A neutral missing aluminum atom (next to 4 Sb) in Al₅AsSb₄ (space group I4̄) (periodic cell with 40 atoms) was studied in DFT-LDA (remark: doubtful: the moment doesn't fit the electron count, so bands are partly filled on this k-mesh), where its calculated largest gap near EF equals 0.948 eV and its calculated HOMO-LUMO energy gap ΔEHL equals 0.000 eV. Within PET-MAD-S 1.6 (machine-learned potential), ScPdAuAg (space group I-4m2) (remark: doubtful: it relaxed to a cell whose proportions differ from the given one's by over 8%; without LO-TO splitting) is found to have a highest-frequency Γ mode without LO–TO splitting of 209 1/cm. Within r2SCAN meta-GGA, a neutral Ca vacancy in CaRuO4 (space group I41) (24-atom cell, from the pure elements) is found to have a formation energy of 8.0 eV. Within DFT (PBEsol), IrRuCo2Ni4Al8 (space group Fmm2) is found to have a theoretical density of 7.402 g cm⁻³, a mean nearest-neighbour distance of 2.471 angstrom, a lattice parameter along the a axis of 5.835 angstrom, a b of 8.144 angstrom, a unit cell dimension c of 16.27 angstrom and an average distance between Ru and its 8 nearest neighbours of 2.519 angstrom. Within r2SCAN meta-GGA, LuScCu₂O₂S₂ (space group P4mm) is found to have a cell volume per atom of 14 Å3/atom. RbHS(010) surface (space group P2₁/m) (slab thickness = 10.1 Å) was studied in PBEsol+D3(BJ), where its calculated bandgap equals 3.0 eV. Within DFT (PBEsol), an antimony substitutional on selenium (next to 3 Cd and 1 Hg) in Cd₃HgSe₂Te₂ (space group Pm) (substitution level 1/8) (remark: doubtful: the moment doesn't fit the electron count, so bands are partly filled on this k-mesh) is found to have a total spin magnetic moment of the cell of 0.549 μB and a highest spin magnetic moment among all atomic sites of 0.105 μB. SrMgZn2 (space group R-3m) was studied in HSE06 hybrid DFT, where its calculated bandgap equals 0.0 eV. Within DFT (PBEsol), CoSn₄(110) surface (space group I4₁/acd) (slab thickness = 6.5 Å) is found to have a D(E) averaged from about 0.2 eV below to about 0.2 eV above EF of 0.723 states/eV per atom. Within HSE06 hybrid DFT, the (100) surface of Ga3Al2N2P3 (space group I-4m2) (5.4 Å film) is found to have an EA of 4.6 eV. A neutral missing magnesium atom in MgPd₄In₃ (space group I4/mmm) (32-atom simulation cell, with respect to the elemental phases) was studied in HSE06 hybrid DFT (remark: doubtful: it includes the strain energy of another functional's geometry), where its formation energy equals 2.4 eV. Within PET-OMAD-S (machine-learned potential), La₂Y₂AlGa₃ (space group P4̄m2) is found to have a G_Hill of 22.88 GPa, a Young's modulus (Voigt–Reuss–Hill average) of 61.04 GPa, a maximum zone-centre phonon frequency ω_max of the modelled cell of 228.3 1/cm, an E_mix (ref. LaYAl₂ and LaYGa₂, both Fm3̄m) of 3.196 meV atom⁻¹, a polycrystalline Poisson's ratio ν (Hill average) of 0.334 and a longitudinal wave speed cL in a polycrystal of 3.902 km s⁻¹. A (10-10) film of Pd6InBi2 (about 13 Å thick (on the ordered crystal's own axes), with Ni for the outermost Pd) was studied in HSE06 hybrid DFT, where its calculated bandgap equals 0.0 eV. A (100) thin film of Ta₃W₂Mo (thickness ≈ 8 Å, indices referred to the ordered cell) was studied in DFT (PBEsol), where its D(E) averaged from about 0.2 eV below to about 0.2 eV above EF equals 0.924 states/eV per atom. Within DFT (PBEsol), the (10-10) surface of UPdIn (space group P-62m) (6.2 Å film) is found to have a γ_surf of 1.6 J/m². Ga₆AsN₅ (space group P31m) was studied in DFT (PBEsol) (remark: doubtful), where its direction-averaged optical dielectric constant equals 7.703 and its orientationally averaged refractive index in the long-wavelength limit equals 2.776. Bi2Sb2AsP3 (space group Cm) was studied in MS-PBEl (remark: doubtful: it includes the strain energy of another functional's geometry), where its E_form equals 0.1 eV/atom. Rh₂B(001) surface (space group Pnnm) (slab thickness = 6.3 Å) was studied in rev-vdW-DF2, where its WF equals 5.3 eV. Within DFT (PBEsol), NbIr (space group P2₁/m) is found to have an E_form of -0.5 eV/atom. Within HSE06 hybrid DFT, Sb substituting for Si (next to 8 Mo and 2 Si) in tetragonal Mo5Si3 (space group I4/mcm) (1 in 18) is found to have a D(E) averaged from about 0.4 eV below to about 0.4 eV above EF of 0.499 states/eV per atom. Within r²SCAN+rVV10, La₂Fe₂SiGe₃ (space group Pm) is found to have a calculated bandgap of 0.0 eV. Within r²SCAN+rVV10, neutral antisite nickel on the antimony sublattice in Zr₃Ti₃NiSb₂ (space group P31m) (27-atom simulation cell, with respect to the elemental phases) is found to have a formation energy of 2.3 eV. Within DFT (PBEsol), a neutral missing palladium atom (next to 3 La and 6 Sn) in LaPdSn (space group P31m) (periodic cell with 27 atoms) is found to have a D(E) averaged from about 0.4 eV below to about 0.4 eV above EF of 0.479 states/eV per atom. A neutral Al-on-Ru antisite in RuPtAl2 (space group P4/mmm) (32-atom cell) was studied in DFT (PBEsol), where its D(E) averaged from about 0.4 eV below to about 0.4 eV above EF equals 0.247 states/eV per atom.